Calculated properties

the gas-phase dissociation Ir(iPr-amd)(C2H4)⁺ → Ir(iPr-amd)⁺ + C2H4, iPr-amd: N,N'-diisopropylacetamidinato by ωB97M-V//ωB97X-D3(BJ) (remark: not checked against measurements) → E_diss at 0 K 2.28 eV
amorphous HfO₂ with a surface OH density of 6.7 nm⁻², N atom (bonded to H, and to O and 2 Hf of the surface) of intact adsorbed NH, areal coverage of 0.84 per square nanometer by PBEsol ΔSCF on r2SCAN+rVV10 geometries (remark: not checked against measurements; one small patch, and a learned potential made the glass; a bond of the surface opens) → ΔE_B(N 1s) relative to N bound to 3 H in NH₃(g) -2.03 eV
hydroxylated m-ZrO₂(1̄11) at a bridging OH coverage of 4.5 nm⁻², surface Zr atom (bonded to 6 O, and to O of the adsorbate; 1.3 Å below the adsorbate-free surface's top heavy atom) beside intact adsorbed SiMe3(OEt), areal coverage of 0.75 per square nanometer by r2SCAN ΔSCF on r2SCAN+rVV10 geometries (remark: its lab check passed, but had no case like this; its calibration, in a metal, may not carry over; a bond of the surface opens; less sure for a transition metal in a compound) → BE(Zr 3d5/2) relative to E_vac of the surface prior to adsorption (single-line experimental calibration) 186.52 eV
MoSi₂, (3 3 2̄)-oriented surface, C11b structure, unreconstructed step vicinal to (110), PBEsol rank-3 edge termination at midway chemical potentials, lowest coordination on Mo (5 neighbours), nonstoichiometry −1 Si per period vs. bulk and terraces by r2SCAN+rVV10 on rescaled PBEsol geometries (remark: not checked against measurements; run without spin, though a magnetic state lies lower) → surface energy σ (chemical potentials midway between the pure elements' limits) 2.94 J/m2
diamond cubic Si, Cᵢ–Te_{Si} complex, μ_tot(q = +1) = 1 μB, μ_tot(q = 0) = 0 μB by HISS (remark: such barriers missed their lab check, and real ones can be far lower) → classical electron trapping barrier from configuration-coordinate potential energy curves, defect charge +1 before capture 0.64 eV, Marcus-theory energy barrier to electron capture, initial charge +1 0.40 eV, activation barrier for capture of a hole at charge 0, Marcus model 1.11 eV
wurtzite AlN, O_{N}–B_{Al} complex, charge 0, spin 1/2, about Cs symmetry, nucleus: N with 1 B at 1.59 Å and 3 Al at 1.92 Å, 1.59 Å from the atom with the most spin, mean of 2 alike by DD-PBE0 on HSE06 geometries → ¹⁴N Fermi contact hyperfine constant 12.4 MHz, axial part b of the ¹⁴N hyperfine interaction (A∥ = a_iso + 2b) 2.37 MHz, ¹⁴N NQCC 1.40 MHz, site spin magnetisation (Voronoi-cell integration) 0.051 electrons
gas-phase reaction Ti(nPr)(OMe)3 → Ti(OMe)3 + nPr by a collision-limit estimate on PBE0-D3(BJ) (remark: not checked against measurements) → common logarithm of an upper bound on the high-pressure-limit rate constant in s⁻¹ at 200 °C -3.3, common logarithm of an upper bound on the high-pressure-limit rate constant in s⁻¹ at 300 °C 0.9, common logarithm of an upper bound on the high-pressure-limit rate constant in s⁻¹ at 400 °C 3.8
(0001) face of wurtzite-structure ZnO after hydroxylation, carrying 5.6 OH bridges per nm², surface Zn atom (bonded to 4 O; 1.3 Å below the adsorbate-free surface's top heavy atom) beside the adsorbed product of the step O-H* + GaCl3 → O-GaCl2* + HCl, areal coverage of 0.92 per square nanometer by PBEsol ΔSCF on r2SCAN+rVV10 geometries (remark: its lab check passed, but had no case like this; the slab has an unscreened polarization field; the slab's own field lowers the top's lines by roughly 0.2 eV against the substrate's; the product may have lower forms) → E_B(Zn 2p3/2) − E_B(substrate Zn 2p3/2) 0.59 eV